Task: estimate the HSE06 ΔSCF on r2SCAN+rVV10 geometries result for a surface Si atom (bonded to 3 O, and to F of the adsorbate; 1.5 Å below the adsorbate-free surface's top heavy atom) beside reacted F2 (split into 2 × F (on Si)) on dried amorphous SiO2, with strained, exposed Si and 1.4 free OH per nm² (coverage 0.69 per nm²) (remark: its lab check passed, but had no case like this; one small patch, and a learned potential made the glass; the surface is metastable, as it has a lower form; other products may be lower).
Answer: Si 2p3/2 binding energy (referenced to the vacuum level of the adsorbate-free surface, calibrated to one measured line) 109.63 eV and ΔBE(Si 2p3/2) vs. the substrate peak 0.78 eV

Q: What does r2SCAN-D4//ωB97X-D3(BJ) give for the gas-phase reaction e + SiCl$_2$(OH)$_2$ → SiCl(OH)$_2$ + Cl⁺ + 2e (remark: not checked against measurements)?
A: The reaction threshold energy from thermochemistry at 0 K is 17.82 eV.

Task: estimate the r2SCAN+rVV10 result for an inhibitor layer of ethanol (bound by EtOH + OH* → C2H5O* + H2O) on model native oxide of Cu: Cu$_2$O(100), bridging OH coverage 5.6 per nm² (A = 1.43 nm², θ = 0.7 molecules nm⁻²).
Answer: slab E$_{HOMO}$ (vacuum level = 0) -4.05 eV and energy of the slab's lowest empty electronic level with the vacuum level at zero -2.90 eV

Task: estimate the r2SCAN+rVV10 result for initially clean α-MoO$_3$(010) after 1:2 replacement of oxygen by fluorine (10.8 O nm⁻² replaced) (1.29 nm^2 surface supercell) (remark: a rebuilt layer, which a real surface needn't reach; from a provisional projection; the slab may be too thin).
Answer: average F–Mo ICOHP of added F bonded to 1 Mo -5.85 eV and average F–Mo ICOBI of added F atoms coordinated to 1 Mo 0.75